## (100) face of Cu2O with 5.6 bridging OH groups per square nanometer, as a model of natively oxidized copper, against methylated amorphous SiO2 with 2.8 Si-CH3 and 1.4 OH groups per square nanometer, as a model of SiOCH, initial uptake of bis(ethylcyclopentadienyl)ruthenium after the inhibitor acetylacetone (enol) (100 Pa; a layer with a one-molecule gap in each cell wherever it stays), precursor at 10 Pa
transition-state theory on rev-vdW-DF2//r2SCAN+rVV10 (no better than guessing on published processes) results
remark: this method missed its lab check on sticking probabilities; first steps on ideal surfaces, not a film's selectivity; one patch of a glass that a learned potential made; the slab may have a lower form; this approach missed its lab check on selectivity; uptake on SiOCH may be too high; uptake on oxidised Cu may be too low
log10 of the uptake rate ratio, surface-oxidized Cu versus SiOCH, 250 °C: 5.7
log10 of the uptake rate ratio, surface-oxidized Cu versus SiOCH, 350 °C: 4.2